DFT results

[DFT (LDA)] BeGeN2 in I-42d (remark: doubtful): me* = 0.37 m₀
[AM05] Cu2ZnI4 in P-42m, tetragonal (remark: doubtful): me* = 0.25 m₀
[DFT-PBEsol] Al2BiSbO8 in Cmmm, orthorhombic: me* = 0.19 m₀
[optPBE-vdW] MgHg2Zn3S6 in P3m1, trigonal: me* = 0.12 m₀
[BLYP] K2CdSnS4 in I-42m, tetragonal: me* = 0.32 m₀
[mBEEF] Na3VO4 in P-43m, cubic (remark: doubtful): me* = 3.17 m₀
[mBEEF] HgIn2TeSe3 in Cm, monoclinic: me* = 0.12 m₀
[rev-vdW-DF2+U] CaBi2TiO6 in R3: me* = 0.93 m₀
[DFT-HSE06] Mg2Cd2Te3S in Pm, monoclinic: me* = 0.16 m₀
[DFT-HSE06] Pb3ZnSeTe3 in Cm, monoclinic: me* = 0.23 m₀
[DFT-PBEsol] Sr2ZnPBi in P2_1/m, monoclinic (remark: doubtful: the gap is so narrow that the bands may be inverted): me* = 0.52 m₀
[DFT-r2SCAN] Cs3PO2S2 in Imm2, orthorhombic: me* = 0.45 m₀
[DFT-PBEsol] BePbN2 in I-42d (remark: doubtful: the gap is so narrow that the bands may be inverted): me* = 0.05 m₀
[DFT-PBEsol] KIrS2 in P6_3/mmc, hexagonal: me* = 0.40 m₀
[r2SCAN+D3(BJ)] Pb2Ca2IBr7 in Cm, monoclinic: me* = 0.66 m₀
[DFT-r2SCAN] BeCdZn2Te4 in R3m, rhombohedral: me* = 0.13 m₀
[DFT-PBEsol] CuAl3N2S2 in P-4m2, tetragonal: me* = 0.27 m₀
[TASK] Sr2H4Se3S in Cm: me* = 0.73 m₀
[vdW-DF2] CsSnFBr2 in P21/m: me* = 0.61 m₀
[DFT-r2SCAN] Y2In3Ga3As8 in P3m1 (remark: doubtful: the gap is so narrow that the bands may be inverted): me* = 0.06 m₀
[rMS-RPBEl] KN3 in R-3m: me* = 1.16 m₀
[DFT (LDA)] trigonal K2SiH6: me* = 0.42 m₀
[r2SCAN+D4] AgAl2Se3I in Cm, monoclinic: me* = 0.21 m₀
[DFT-PBEsol] Ca4BiTeSBr in I-4m2, tetragonal (remark: doubtful): me* = 0.37 m₀